KS$_{2}$ (space group I-42d, No. 122) by r2SCAN+rVV10 shifted to the HSE06 gap → RI at 589 nm (polarization ⊥ c) 2.14, refractive index along the c axis at 589 nm 1.90
elpasolite-type K$_{2}$NaGaF$_{6}$ by r2SCAN meta-GGA → cell volume per atom 13.8 Å³ per atom
Y$_{2}$RuGaC (space group P4/mmm, No. 123) by r2SCAN meta-GGA → R(450 nm) 59 %, R(550 nm) 52 %, R(633 nm) 54 %, R(650 nm) 54 %
LaIr$_{2}$GaSn (space group P4/nmm, No. 129) by r2SCAN meta-GGA → bulk modulus B$_{0}$ 139 GPa
Sr2Ag3 (space group Immm) by r2SCAN meta-GGA → ε$_{2}$^inter(0.5 eV) 75, ε$_{2}$^inter(0.75 eV) 49, ε$_{2}$^inter(1 eV) 28, ε$_{2}$^inter(1.25 eV) 20, ε$_{2}$^inter(1.5 eV) 13, ε$_{2}$^inter(2 eV) 7.2
TiNi$_{12}$Ge$_{3}$ (space group P4/mmm, No. 123) by r2SCAN meta-GGA → per-atom electron population of the occupied Ti(3d) states 2.9, E$_{F}$-referenced center of mass of the occupied Ti 3d partial DOS -2.78 eV, per-atom electron population of the occupied Ni(3d) states 8.9, E$_{F}$-referenced center of mass of the occupied Ni 3d partial DOS -2.01 eV, per-atom electron population of the occupied Ge(4s) states 1.5, E$_{F}$-referenced center of mass of the occupied Ge 4s partial DOS -9.83 eV
TlTaOBr$_{2}$Cl$_{2}$ (space group C2, No. 5) by r2SCAN+rVV10 shifted to the HSE06 gap → long-wavelength refractive index 2.20, electronic dielectric constant 4.83, refractive index at a wavelength of 589 nm 2.34, Δn (long-wavelength limit) 0.141, birefringence Δn at 589 nm 0.221, direct absorption edge (α = 1 μm⁻¹) 2.82 eV
Sr$_{2}$SnF$_{8}$ (space group C2/m, No. 12) by r2SCAN meta-GGA → elastic tensor component C$_{11}$ 123 GPa, elastic tensor component C$_{12}$ 16.0 GPa, elastic tensor component C$_{13}$ 55.4 GPa, elastic tensor component C$_{22}$ 115 GPa, elastic tensor component C$_{23}$ 28.3 GPa, elastic tensor component C$_{33}$ 109 GPa
HfAu$_{4}$Al$_{2}$ (space group R-3m, No. 166) by r2SCAN meta-GGA → cell volume per atom 18.1 Å³ per atom
K$_{2}$Cu$_{3}$RhF$_{12}$ (space group P-1, No. 2) by r2SCAN+U → per-atom electron population of the occupied F(2p) states 5.7, DOS-weighted average of E − E$_{VBM}$ over occupied F 2p states -3.71 eV
Sc$_{3}$Ni$_{2}$In (space group P4/mmm, No. 123) by r2SCAN meta-GGA → unscreened free-electron (Drude) plasma energy 5.23 eV, smallest eigenvalue of the unscreened plasma frequency tensor 4.83 eV, lowest bulk plasmon energy 13.07 eV, solar-weighted absorptance of an optically thick sample 46 %, daylight transmission at 10 nm thickness 36 %, hyperbolic window width 0.00 eV
Ga₂TeSeS (space group Cc) by r2SCAN+rVV10 → DOS-weighted average of E − E$_{VBM}$ over occupied Te 5p states -2.21 eV, per-atom electron population of the occupied Se(4p) states 4.4, DOS-weighted average of E − E$_{VBM}$ over occupied Se 4p states -2.85 eV, per-atom electron population of the occupied S(3p) states 4.6, DOS-weighted average of E − E$_{VBM}$ over occupied S 3p states -2.17 eV
V$_{3}$CrRu$_{4}$ (space group Pmmm, No. 47) by r2SCAN with spin–orbit coupling → anisotropy constant K 0.11 MJ/m³, MCA energy 0.019 meV per magnetic atom, magnetocrystalline anisotropy field μ₀H_A 0.60 T, magnetic hardness parameter 0.79, theoretical (BH)_max 46 kJ/m³, spin magnetization μ₀M 0.48 T
Cr2Ni6Pd (space group C2/m) by r2SCAN meta-GGA → product of resistivity and electron mean free path along the least favourable axis 16.4 ×10⁻¹⁶ Ω m²
TaVCoPt (space group Pmmm, No. 47) by r2SCAN meta-GGA → Fermi-level density of states g(E$_{F}$) in the presence of SOC 0.55 per eV per atom, cohesive energy with SOC 5.86 eV atom⁻¹
CsPbBr$_{3}$ (space group P4/mbm, No. 127) by r2SCAN shifted to the HSE06 gap with spin–orbit coupling → long-wavelength refractive index 2.13, electronic dielectric constant 4.55, refractive index at a wavelength of 589 nm 2.38, Δn (long-wavelength limit) 0.069, birefringence Δn at 589 nm 0.145, direct absorption edge (α = 1 μm⁻¹) 1.46 eV
CuAg$_{4}$ (space group I4/mmm, No. 139) by r2SCAN meta-GGA → unscreened free-electron (Drude) plasma energy 8.85 eV, smallest eigenvalue of the unscreened plasma frequency tensor 8.64 eV, lowest bulk plasmon energy 7.31 eV, localized surface plasmon resonance quality factor −ε$_{1}$/ε$_{2}$ at 633 nm 9.8, solar-weighted absorptance of an optically thick sample 12 %, daylight transmission at 10 nm thickness 59 %
CsLiSnCl$_{6}$ (space group P312, No. 149) by r2SCAN+rVV10 → nearest-neighbour Sn–Cl distance 2.45 Å, nearest-neighbour Li–Cl distance 2.54 Å, nearest-neighbour Cs–Cl distance 3.42 Å
PaIrS$_{4}$ (space group Cccm, No. 66) by r2SCAN meta-GGA → DOS-weighted average of E − E$_{VBM}$ over occupied S 3p states -2.98 eV
BaCu$_{2}$Te$_{2}$ (space group I4/mmm, No. 139) by r2SCAN+rVV10 → electron band mass 0.30 m_e
TiCoRhCu (space group Pmmm, No. 47) by r2SCAN meta-GGA → titanium 3d density of states at the Fermi energy per eV per titanium atom 0.22, cobalt 3d density of states at the Fermi energy per eV per cobalt atom 0.70, rhodium 4d density of states at the Fermi energy per eV per rhodium atom 0.28, copper 3d density of states at the Fermi energy per eV per copper atom 0.080
Cs$_{3}$Al$_{2}$H$_{9}$ (space group P6$_{3}$/mmc, No. 194) by HSE06 hybrid DFT → computed E$_{gap}$ 4.34 eV
KLa$_{2}$TaO$_{6}$ (space group C2/m, No. 12) by r2SCAN meta-GGA → principal component of the electric field gradient at the potassium site 2.14 ×10²¹ V/m², K quadrupolar asymmetry parameter η$_{Q}$ 0.59, unsigned quadrupole coupling constant (QCC) of K 3.11 MHz, highest-frequency K NQR line 1.64 MHz, principal component of the electric field gradient at the tantalum site 22.4 ×10²¹ V/m², Ta quadrupolar asymmetry parameter η$_{Q}$ 0.06
DyPm₂Rb₃Te₆ (space group C2/m) by r2SCAN+rVV10 → electron band mass 0.49 m_e